First-principles data

GAM gives Al<sub>2</sub>CuTi (space group I-4m2) (remark: without LO-TO splitting) a highest zone-center phonon of 378 cm⁻¹. optPBE-vdW predicts that NbWSSe3 (space group P3m1) (remark: without LO-TO splitting) has a highest zone-center phonon of 382 cm⁻¹. r2SCAN predicts that IrPS (space group P2<sub>1</sub>3) (remark: without LO-TO splitting) has a highest zone-center phonon of 473 cm⁻¹. HSE06 predicts that Ta3W6NbNi2 (space group Immm) (remark: without LO-TO splitting) has a highest zone-center phonon of 254 cm⁻¹.